First-principles data

trigonal NiSiP2 (P3m1), (11-20)-oriented surface, 3.4 Å film by LDA => WF 5.31 eV
monoclinic cesium ozonide (P2_1/c), (010)-oriented surface, 9.0 Å film by HSE06 (remark: doubtful: the cell's symmetry or starting geometry may have kept it from a lower structure) => WF 4.20 eV
CoCu (R-3m), (11-20) surface, 6.2 Å film by r2SCAN => WF 4.40 eV
tetragonal ordered IrIn0.5Ga0.5 (P4/mmm), (110)-oriented surface, 6.3 Å film by HSE06 => WF 4.65 eV
tetragonal Ti3Te2 (I4/mmm), two-dimensional (2D) nanosheet, 1 layer by rVV10 => WF 4.24 eV
Ca3Mg2Al, (110) surface slab, about 11 Å thick, with Ba for the outermost Ca by PBEsol => WF 2.28 eV
monoclinic Mg8Pt2Ni (C2/m), (110)-oriented surface, 4.3 Å film by r2SCAN => WF 2.98 eV
tetragonal Pt5Cu4 (I4/mmm), (100)-oriented surface, 4.0 Å film by r²SCAN+SOC => WF 4.87 eV